| Formula | Symmetry | Functional | Formation energy [eV/atom] |
|---|---|---|---|
| Ba4P2I | R-3m | optB86b-vdW | -1.25 |
| Y₅Ir₂ | C2/c, monoclinic | r2SCAN | -0.69 |
| Sn₂PS | P4/mmm, tetragonal | r2SCAN | -0.17 |
| SrAuN | F-43m, cubic | r2SCAN | 0.02 |
| Lu₆YOs₃ | P4mm, tetragonal | r2SCAN | -0.26 |
| ReBeGa₂ | I4/mmm, tetragonal | r2SCAN | 0.03 |
| Tl₂InI₃ | Cmmm, orthorhombic | r2SCAN+rVV10 | -0.62 |
| Li₂MgHgSb₂ | I-42d, tetragonal | optB86b-vdW | -0.41 |
| Na₂PdPt₂Se₄ | Fmmm, orthorhombic | r2SCAN+rVV10 | -0.58 |
| Al(SeO₃)F | P3, trigonal | r2SCAN | -2.12 |
| CaPbTi2O6 | Pmc21 | r2SCAN+rVV10 | -3.04 |
| NaLi₂CoF₆ | R3, rhombohedral | r2SCAN+U | -2.74 |